Calculated properties

Q: What does DFT-PBEsol give for Ptᵢ⁰ in Pt₅B₂ in P1̄ (28-atom simulation cell, B-rich chemical potentials)?
A: The ΔE_f is 1.9 eV.

Q: What does DFT (LDA) give for La(Ag)⁰ in AgLa₂Si in P2₁/m (32-atom supercell, referenced to the pure elements) (remark: doubtful: it includes the strain energy of another functional's geometry)?
A: The ΔE_f is 0.5 eV.

Task: estimate the DFT-HSE06 result for V(Al)⁰ (site 3 of 4) in Al₄Ga₂As₃Sb₃ in Pm (24-atom supercell, referenced to the pure elements) (remark: doubtful: it includes the strain energy of another functional's geometry).
Answer: ΔE_f 2.9 eV

Task: estimate the PET-OMat-S+D3(BJ) (machine-learned potential) result for Sr(Ca)⁰ in Na₃Sr₂CaSb₂Bi in Amm2 (36-atom supercell, referenced to the pure elements).
Answer: ΔE_f -0.1 eV

Task: estimate the r2SCAN+SOC result for a neutral P vacancy (4-fold site) in Ca2ScPt7P3 in I-4m2 (26-atom cell, from the pure elements) (remark: doubtful: it includes the strain energy of another functional's geometry).
Answer: ΔE_f 3.5 eV

Task: estimate the vdW-DF2 result for V(Al)⁰ (site 2 of 2) in Al₆GaP₇ in R3 (28-atom supercell, referenced to the pure elements).
Answer: ΔE_f 5.0 eV

Task: estimate the DFT-r2SCAN result for a neutral Ca vacancy in CaAu2Si2 in I4/mmm (25-atom cell, from the pure elements).
Answer: ΔE_f 3.7 eV

Q: What does DFT-r2SCAN give for Au(Cu)⁰ in CuAu₄ in I4/mmm (25-atom simulation cell, Au-rich chemical potentials)?
A: The ΔE_f is 0.2 eV.

Q: What does DFT (LDA) give for Cᵢ⁰ in Ti₄SbN₂S in P6̄m2 (32-atom supercell, referenced to the pure elements) (remark: doubtful: it includes the strain energy of another functional's geometry)?
A: The ΔE_f is 3.5 eV.

Q: What does DFT (LDA) give for V(Te)⁰ in Zn₂Mg₂Se₃Te in Cm (32-atom supercell, referenced to the pure elements) (remark: doubtful: it includes the strain energy of another functional's geometry)?
A: The ΔE_f is 3.3 eV.

Q: What does DFT-r2SCAN give for a neutral O vacancy (site 3 of 3) in NaTaO3 in Cmcm (40-atom cell, from the pure elements)?
A: The ΔE_f is 6.6 eV.

Task: estimate the DFT-PBEsol result for Al(Hf)⁰ in Al₃GaHf₂ in R3̄m (24-atom supercell, referenced to the pure elements).
Answer: ΔE_f 1.8 eV

Q: What does DFT-PBEsol give for V(Cu)⁰ in CuBaO₂ in P3₁21 (36-atom supercell, referenced to the pure elements)?
A: The ΔE_f is 1.5 eV.

Q: What does BEEF-vdW give for V(Sn)⁰ in Sn₂Cu₃Pd₄ in C2/m (36-atom supercell, referenced to the pure elements) (remark: doubtful: it includes the strain energy of another functional's geometry)?
A: The ΔE_f is 1.4 eV.

Q: What does DFT-HSE06 give for V(Pd)⁰ (site 4 of 5) in GaPd₁₂Mg₃ in P4/mmm (32-atom supercell, referenced to the pure elements) (remark: doubtful: it includes the strain energy of another functional's geometry)?
A: The ΔE_f is 1.3 eV.

Q: What does MACE-MPA-0 (machine-learned potential) give for a neutral Si-on-Al antisite in Zr3CuAl3Si2 in P31m (54-atom cell, from the pure elements)?
A: The ΔE_f is 0.5 eV.